Computed values

We ran r2SCAN on Si: silicon with 2 Sn added and 3 Si removed, structure 9069bd and found that its energy relative to the initial configuration is -0.22 eV.